Computed values

DFT (PBEsol) run on VNbC2 (P-6m2, no. 187), -3% biaxial strain parallel to (0001) finished: out-of-plane strain ε⊥ for the (0001) orientation = 3.012 %
PBE+D3(BJ) run on MoReS3Se (P3m1), -1% biaxial strain in the (0001) plane finished: out-of-plane strain ε⊥ for the (0001) orientation = 0.860 %
PBE+D3(BJ) run on TiSnSe4 (P3m1, no. 156), +2% biaxial strain parallel to (0001) finished: out-of-plane strain ε⊥ for the (0001) orientation = -2.314 %
DFT (PBE) run on CaCu5-type LaCo5 (P6/mmm), -2% biaxial strain in the (0001) plane finished: out-of-plane strain ε⊥ for the (0001) orientation = 1.936 %
DFT (PBEsol) run on InGaPSb (R3m, no. 160), -1.5% biaxial strain parallel to (0001) finished: out-of-plane strain ε⊥ for the (0001) orientation = 0.786 %
DFT (PBEsol) run on Si2CGe (P3m1), +0.5% biaxial strain in the (0001) plane finished: out-of-plane strain ε⊥ for the (0001) orientation = -0.275 %
DFT (r2SCAN) run on LaPt3Ga2 (P6/mmm, no. 191), +1% biaxial strain parallel to (0001) finished: out-of-plane strain ε⊥ for the (0001) orientation = -0.698 %
DFT (PBEsol) run on NbBSi2 (R3m, no. 160), +3% biaxial strain parallel to (0001) finished: out-of-plane strain ε⊥ for the (0001) orientation = -2.326 %
DFT (PBEsol) run on GeSi5 (P3m1, no. 156), +0.75% biaxial strain parallel to (0001) finished: out-of-plane strain ε⊥ for the (0001) orientation = -0.321 %
DFT (PBE) run on Zn2SnGeO6 (R3, no. 146), -0.75% biaxial strain parallel to (0001) finished: out-of-plane strain ε⊥ for the (0001) orientation = 0.632 %
DFT (PBEsol) run on Ga7P4As3 (R3, no. 146), -0.5% biaxial strain parallel to (0001) finished: out-of-plane strain ε⊥ for the (0001) orientation = 0.227 %
DFT (PBEsol) run on MgInAlO4 (R3m), +0.8% biaxial strain in the (0001) plane finished: out-of-plane strain ε⊥ for the (0001) orientation = -0.682 %